First-principles data

[r2SCAN meta-GGA] NiPdAs [P-62m], neutral Pd vacancy, Pd-rich: energy of formation with atoms fixed at their unrelaxed positions = 0.40 eV, ΔM_tot = 0.0 μ_B
[r2SCAN meta-GGA] CsSO3F [#14], (100) face, top layer O, then O and CsS, from the bulk band edges: IP = 7.38 eV